| Formula | Symmetry | Functional | Remark | Result |
|---|---|---|---|---|
| orthorhombic Ba6La2Al4O15 | No. 36 | r²SCAN | - | net magnetization 0.0 μB/atom |
| antifluorite Li2S | Fm-3m | TDDFT on the F centre (PBE0, in an embedded cluster) | - | mean F-center absorption energy (TDDFT) 2.97 eV; photon energy hν of the lowest F-centre band component (TDDFT) 2.97 eV; F-centre absorption band splitting by time-dependent density functional theory 0.00 eV |
| hexagonal YHf2N3 | No. 186 | PBEsol | - | net magnetization 0.0 μB/atom |
| orthorhombic YRhO3(101) slab | No. 62 | r²SCAN | may be polar | surface energy per unit area 2.1 J/m2 |
| Bi11Te10Se4Cl6 | R-3m | r2SCAN+rVV10 | - | density ρ 6.75 g/cm3; energy relative to the most stable decomposition products 32 meV per atom; cohesion energy 2.85 eV/atom; DOS(E_F) 0.18 per eV per atom |
| rhombohedral Na2NbSe2(0001) slab | No. 160 | r2SCAN+rVV10 | - | workfunction 3.6 eV |
| monoclinic Cu17S8 | No. 3 | r²SCAN | - | ΔH_f -0.1 eV/atom |
| Ba5Hg3O | P4/nmm | r2SCAN+rVV10 | - | B_0 27 GPa |